an optimally tuned hybrid (PBE-based, with a spin-orbit correction) predicts that elpasolite Cs2NaBiF6 has a computed excess of the least direct gap over the band gap, by the optimally tuned hybrid of 0.39 eV.
an optimally tuned hybrid (PBE-based, with a spin-orbit correction) predicts that TlGaSn2Se6 (P1) has a computed excess of the least direct gap over the band gap, by the optimally tuned hybrid of 0.04 eV.